Simulation summary

LAK on r2SCAN geometries gives a Zn atom (bonded to 4 O at 1.95 to 2.07 Å) in amorphous gallium zinc oxide with an atomic Ga:Zn ratio of 1:5 (pristine, quenched model 6) (remark: such values missed their lab check; a learned potential made the glass) a ⁶⁷Zn C_Q of 17.0 MHz.
rev-vdW-DF2 predicts that the band of the rock of GeH3 bonded to Sn (2 modes per cell) at the reacting site after the step Ge2H6(g) → GeH3* + GeH3* (at the two atoms of one dimer (bare Si and bare Sn)) on Si(001)-(2×1) surface terminated with hydrogen except at the reaction site (in-plane cell area of 2.4 nm²) (remark: the product may have lower forms) has a harmonic freq. (intensity-weighted avg.) of 415 cm⁻¹.
RPBE//r2SCAN+rVV10 gives the reaction O-Zr(C5H5)(NMe2)2* + NH3 → O-Zr(NH2)(NMe2)2* + CpH (co-reactant's ligand exchange; following O-H* + ZrCp(NMe2)3 → O-Zr(C5H5)(NMe2)2* + HNMe2; the grafted Zr is bonded to one O of the surface) on (101)-oriented alpha-cristobalite SiO2 with a silanol number of 4.9 OH/nm2 (all single silanols) (in-plane supercell area of 1.63 nm²) (remark: not checked against measurements) an energy change on reactant adsorption (adsorbed minus separated) of -0.23 eV, a final-state energy with the by-product desorbed, referenced to the isolated reactants of 0.53 eV, a reaction energy from separated reactants to separated products at the most favorable site found of 0.51 eV, an energy change on going from infinitely separated reactants to surface-bound products, before any desorb of 0.66 eV and an energy of desorption of the volatile reaction product of -0.13 eV.
r2SCAN+rVV10 gives the band of the symmetric Co-C stretch of CH bonded to two C and Co (one mode per cell) at the reacting site after the step CoCp(CO)2 → Co(C5H5)(CO)* + CO* on bare iridium (111) substrate (in-plane cell area of 1.0 nm²) (remark: the product may have lower forms) a mean length of the bonds involved in the stretch of 2.063 Å, an axial component of the bond's Cartesian interatomic force constant of 5.3 eV/Å² and an assigned motion's contribution to the vibrational band of 47 %.
RPBE gives Si diffusion along the coincidence interface of Rh(111) with β-Si3N4(0001) (matched at 25:3 surface cells, rotated by 30°, Si3N4 strained by 2% and 2%) (remark: the same calculation in r2SCAN missed its lab check; an idealized interface) a relative energy of substitutional Si, referenced to the most stable Si state there of 0.00 eV, an excess energy of the Si_Rh–V_Rh defect complex over the most favorable Si state there of 0.86 eV and a ΔE_int for Si (interstitial or interstitialcy, relative to the most stable Si state there) of 0.89 eV.
optB88-vdW//rev-vdW-DF2 predicts that the reaction SiH3N(CH3)2* → N(CH3)2* + SiH3* on Si-terminated MnP-type RhSi(011) (axes b < a < c) precovered with 3.8 PF3 per nm² (in-plane cell area 1.58 nm²) (remark: the same calculation in rev-vdW-DF2 missed its lab check on clean surfaces' barriers; the barrier may be far too high, as the path may not begin at the reactant's lowest pose; only an estimate, as no saddle converged) has a transition-state energy relative to the gas-phase reactant of -0.49 eV and a transition-state destabilization relative to the clean surface, both energies referenced to the gas (positive = less stable) of 0.58 eV.
r2SCAN on r2SCAN+rVV10 geometries predicts that a surface Ga atom (bonded to 4 O, and to F of the adsorbate; 1.8 Å below the adsorbate-free surface's top heavy atom) beside intact adsorbed MoF6 on hydroxylated β-Ga2O3(010), with 5.8 terminal OH and 5.8 bridging OH per nm² (coverage 0.73 per nm²) (remark: at best metastable, as a reacted form is lower; a bond of the surface opens) has a net Bader charge of the gallium atom in the ground state of 1.99 e and a Bader charge of Ga with the core hole (hole charge included) of 2.40 e.
DD-r2SCAN gives an interstitial H atom complexed with Sn at the Hf position in monoclinic HfO2 (P21/c, No. 14) (total magnetization (μB): 1 for q = -2, 0 for q = -3) (remark: one charge is never the lowest (negative U); the pair isn't bound at some charges; such values missed their lab check) a vertical emission energy for radiative capture of an electron by the defect in charge state -2 of 0.43 eV and an E_opt (vertical), electron photoionization to the conduction band from charge -3 of 2.97 eV.
ωB97M-V with measured sublimation enthalpies gives the reaction Mo((CH3)3CN)2(N(CH3)2)2(g) + 8 O3(g) → Mo(s) + 12 CO2(g) + 15 H2(g) + 2 N2(g) (remark: this method missed its lab check) a reaction enthalpy ΔH at T = 298 K of -61.99 eV.
DFT (r2SCAN) predicts that a substitutional vanadium dopant in alpha-Ge (most stable geometry for each charge state) has a triply degenerate eigenvalue of the elastic dipole tensor (q = -1, E_F = E_v, > 0 for dilatation of the crystal) of 2.0 eV.
PBEsol ΔSCF on r2SCAN+rVV10 geometries gives a Cl atom (in Cl3Hf; bonded to Hf) of reacted HfCl4 (split into Cl3Hf (on In and O) and Cl (on In)) on C-type (bixbyite) In2O3(111) without adsorbates (θ = 0.56 nm⁻²) (remark: not checked against measurements; other products may be lower) a Cl 2p3/2 BE shift (reference: Cl attached to Hf in HfCl4 vapor) of -2.43 eV.
RPBE//r2SCAN+rVV10 predicts that the ligand transfer F* + AlCl2(CH3) → Cl* + AlFCl(CH3), which hands Cl to a top Al atom (originally bonded to 2 O and 2 F) on fluorinated α-phase Al2O3(0001) with 10.2 F per square nanometre (surface area of 1.37 nm² per cell) (remark: not checked against measurements; the starting site has a lower form) has a most strongly bound state energy found, relative to the isolated reactants of -0.74 eV and a ΔE from the most strongly bound state found to the isolated products of 0.77 eV.
PBEsol on HSE06 geometries predicts that P at the Si position complexed with C at the N position in Si2N2O (Cmc21, No. 36) (q = +1, S = 1/2, approximately C1 symmetry) has a combined contribution of all carbon atoms to the net spin magnetisation of 0.70 electrons, a combined contribution of all nitrogen atoms to the net spin magnetisation of 0.16 electrons, a combined contribution of all oxygen atoms to the net spin magnetisation of 0.10 electrons, a combined contribution of all phosphorus atoms to the net spin magnetisation of 0.02 electrons and a combined contribution of all silicon atoms to the net spin magnetisation of 0.03 electrons.
r2SCAN+rVV10//rev-vdW-DF2 gives the reaction TiCpCl3* → TiCpCl2* + Cl* on Si-terminated C54-TiSi2(111) precovered with 17.6 Ti per nm² (in-plane cell area 1.36 nm²) (remark: the same calculation in rev-vdW-DF2 missed its lab check on clean surfaces' barriers; the program warned about an electronic state; an adsorbed state may be short-lived; it may split as it lands) a reaction barrier measured from the adsorbed reactant of 0.09 eV.
DFT (r2SCAN) gives an O atom (bonded to 1 In, 1 Ga and 2 Zn; 3.32 Å from the defect) at interstitial H (charge +1; as a hydroxyl; nearest metals Ga at 2.5 Å, Ga at 2.5 Å, Zn at 2.9 Å, In at 3.0 Å and In at 3.9 Å) in a-InGaZnO (In:Ga:Zn = 1:2:1) (remark: such values missed their lab check; a learned potential made the glass) an oxygen-17 quadrupolar coupling C_Q of 1.54 MHz and an EFG asymmetry parameter η of 0.16.
r2SCAN+rVV10 on r2SCAN geometries gives an extra W atom in organosilicate glass (SiCOH) with one methyl group to each Si (charge 0, mean over cells' lowest sites) (remark: not checked against measurements; the glass is a bond-switching model) a solution energy relative to bulk W of 4.90 eV and a solution energy relative to an isolated W atom of -3.46 eV.
r2SCAN on r2SCAN+rVV10 geometries gives a free-standing (001) film of 6 cation layers cut from antipolar orthorhombic (Pbca) Hf0.5Zr0.5O2 (indexed on a 10.0 × 5.2 × 5.1 Å cell, Hf and Zr in alternate planes, bare, doped with 1 Ge for Hf per 53 Å² cell, dopants in the second cation layer) (remark: the same calculation in r2SCAN+rVV10 missed its lab check) an E_seg(Ge) vs. slab center, negative means segregation is favored of -0.754 eV per Ge.
r2SCAN on HSE06 geometries gives Si at the Zr position complexed with Nb at the Zr position in monoclinic ZrO2 (charge 0, spin 1/2, about C1 symmetry, nucleus: O with 1 Nb at 2.00 Å and 2 Zr at 2.11 to 2.19 Å, 2.0 Å from the atom with the most spin) a ¹⁷O quadrupole coupling constant of -1.48 MHz and a spin-up minus spin-down electron count in the atom's Voronoi cell of 0.032 electrons.
optB86b-vdW on r2SCAN geometries gives Os impurity in RhAl (Pm-3m, No. 221) (Δμ_i ≤ 0 and vacancy E_f ≥ 0 as the only bounds on the rich limits, no limits from other compounds) (remark: the same calculation in r2SCAN missed its lab check; this route is in doubt) an activation energy for Al-vacancy-mediated diffusion at equilibrium under Rh-rich conditions, referenced to the most stable site of 3.34 eV and an activation energy for Al-vacancy-mediated diffusion at equilibrium under Al-rich conditions, referenced to the most stable site of 8.53 eV.
HSE06 ΔSCF on r2SCAN+rVV10 geometries predicts that a Si atom (in Cl5Si2; bonded to 3 Cl and Si) of reacted Si2Cl6 (split into Cl5Si2 (on O) and Cl (on Zn)) on (0001)-oriented wurtzite-phase ZnO, surface-hydroxylated to 5.6 bridging OH groups/nm² (θ = 0.92 nm⁻²) (remark: not checked against measurements; the slab has an unscreened polarization field; other products may be lower) has a Si 2p3/2 core-level shift with respect to Si bound to 3 Cl and another Si in gaseous Si2Cl6 of -2.66 eV.
DFT (r2SCAN) gives a Zn atom (bonded to 4 O; 2.93 Å from the defect) at interstitial H (charge -1; as H on metal; nearest metals Ga at 1.5 Å, Ga at 2.6 Å, Zn at 2.9 Å, Zn at 3.0 Å and Ga at 3.1 Å) in amorphous Ga-Zn oxide (Ga:Zn = 1:2) (remark: not checked against measurements; a learned potential made the glass; usually not the lowest form at this charge; includes a lasting rearrangement of the glass; without the cell's charged background, about 0.2 eV higher per unit of positive charge; with the core hole its sign may differ) an initial-state zinc 1s core-electron binding energy minus its mean value in the film without defects of -0.26 eV and a defect-induced initial-state shift in the Zn 1s binding energy of the same atom of -0.54 eV.
hybrid DFT (HSE06) gives Ir on Ti's site in rutile TiO2 (P42/mnm) (charge 0, spin 1/2, about C2h symmetry, nucleus: O with 3 Ti at 1.94 to 1.98 Å, 4.57 Å from the atom with the most spin, mean of 4 alike) a smallest-magnitude principal value of the ¹⁷O hyperfine tensor of 0.21 MHz, a principal component of A(¹⁷O) with the second-largest magnitude of 0.26 MHz, a ¹⁷O HFC principal value A_ii (greatest in magnitude) of -1.03 MHz and a core-polarization contribution to the ¹⁷O isotropic hyperfine coupling constant of 0.29 MHz.
DFT (r2SCAN) gives Mn substituting for Ga at an undissociated screw dislocation in GaAs (F-43m, No. 216) (Burgers vector 1/2⟨110⟩, line along ⟨110⟩, core structure: glide set, reconstructed with a double period, one defect per 16.0 Å of line) (remark: not checked against measurements) an ε(0/-1) − E_VBM,bulk at the core of 0.32 eV and a (0/-1) transition level above the bulk valence band maximum for the defect in bulk material of 0.11 eV.
harmonic transition-state theory on r2SCAN+rVV10//rev-vdW-DF2 gives the splitting of surface-bound MoCl4 into adsorbed MoCl3 and one chlorine adatom on the silicon-terminated (110) face of Mo3Si precovered with 14.8 hydrogen atoms per square nanometer (in-plane cell area 1.35 nm²) (remark: the same calculation in rev-vdW-DF2 missed its lab check on clean surfaces' barriers; an adsorbed state may be short-lived; the saddle has no imaginary mode on a rigid slab; the layer rearranges into a higher form than its reference, and a lower one may exist; may be too fast, as any rise to the separated fragments isn't counted) a log10 k_f(200 °C) in s⁻¹ of 6.5, a log10 k_f(300 °C) in s⁻¹ of 7.6 and a log10 k_f(400 °C) in s⁻¹ of 8.3.
LC-ωPBE-D3(BJ)/SMD//B3LYP-D4 gives the aqueous cleavage of the Ge-O bond of Ge(OH)3-OSiH3 (a cluster model of SiGe's oxide) by OH⁻ (2 further explicit waters, etchant at 1 mol/L, associative path) (remark: this method missed its lab check) a G_rel of the reactant complex (RC) at 25 °C, with the infinitely separated reactants set to zero of -17.3 kJ mol⁻¹, a first transition-state free energy with respect to infinitely separated reactants (germanium–oxygen bond formation and hydrogen transfer, 25 °C) of 21.0 kJ mol⁻¹, a free energy of the adduct intermediate relative to the isolated reactants at 25 °C of -29.3 kJ mol⁻¹, a Gibbs energy of the Ge–O cleavage transition state (TS2) at 25 °C measured from the reactants at infinite separation of -4.9 kJ mol⁻¹ and a Gibbs free energy change from the separated reactants to the product complex at 25 °C of -23.9 kJ mol⁻¹.
HISS predicts that vanadium at the Si position complexed with As at the Si position in 4H-SiC (first defect on the hexagonal (h) and second on the cubic (k) Si site, net magnetic moment 0 μB when the charge is +2 and 1 μB when it is +1) (remark: the pair isn't bound at some charges; this method missed its lab check) has a charge-state transition level (+1/+2) referenced to the VBM of 0.50 eV and a charge-state transition level (+1/+2) under the CBM of 3.18 eV.
r2SCAN+rVV10 predicts that layered hexagonal (held flat) AlN with Sr on 4.17% of the cation sites and Si on 4.17% of the cation sites (stress-free, one quasi-random Al44Sr2Si2N48 cell) has a mean Bader net atomic charge on aluminum of 2.52 e, a mean Bader net atomic charge on strontium of 1.35 e, a mean Bader net atomic charge on silicon of 3.12 e and a mean Bader net atomic charge on nitrogen of -2.50 e.
r2SCAN ΔSCF predicts that a Ga atom (neighbours O at 1.81, 1.82 and 1.85 Å; H at 1.65 Å; nearest metal Zn at 3.07 Å; 1.65 Å from the defect) at an O vacancy holding one H (charge +1; as H on metal; the missing O was bonded to 1 In, 1 Ga and 1 Zn; nearest metals Ga at 1.7 Å, Zn at 1.8 Å, In at 2.3 Å, Zn at 3.4 Å and In at 3.5 Å) in a-InGaZnO (In:Ga:Zn = 5:1:3) (remark: not checked against measurements; a learned potential made the glass; without the cell's charged background, about 0.2 eV higher per unit of positive charge) has a Ga 2p XPS binding energy shift vs. the mean over Ga atoms in the defect-free film of 0.25 eV.
DFT (r2SCAN) predicts that an O atom (bonded to 1 In and 3 Zn; 2.52 Å from the defect) at interstitial H (charge -1; as a hydroxyl; nearest metals Zn at 2.4 Å, Zn at 2.4 Å, In at 2.6 Å, Zn at 2.7 Å and In at 2.9 Å) in amorphous indium zinc oxide with an atomic In:Zn ratio of 1:5 (remark: such values missed their lab check; a learned potential made the glass; it may ionize in a larger cell; metals trap two of the electrons, and in HSE06 such forms are almost never as stable as charge +1) has an oxygen-17 quadrupolar coupling C_Q of 4.03 MHz and an EFG asymmetry parameter η of 0.59.
RPBE//rev-vdW-DF2 gives PtCl2(CO)2 adsorbate on the Si-terminated (011) surface of PtSi (axis setting b < a < c) precovered with 2.5 H atoms per nm² (in-plane cell area 1.58 nm²) (remark: the same calculation in rev-vdW-DF2 missed its lab check on clean surfaces; a pose with a barely broken bond is lower; an adsorbed state may be short-lived; it may split as it lands) an adsorption energy E_ads (negative = bound) of -0.25 eV.
RPBE//rev-vdW-DF2 predicts that hydrogen transfer from adsorbed Si3H8 to the Si-terminated HfSi(210) surface (b < c < a setting) to form adsorbed SiH3SiHSiH3 (remark: the barrier may be too low, as DFT didn't follow the whole path) has a transition-state energy relative to the gas-phase reactant of -0.41 eV.
RPBE//rev-vdW-DF2 gives the reaction Ti(CH3CH(CH3)O)2* → TiO(CH3CH(CH3)O)* + CH3CHCH3* on N/Ti-terminated TiN(100) (remark: the barrier may be too low, as DFT didn't follow the whole path) a reaction barrier measured from the adsorbed reactant of 1.25 eV.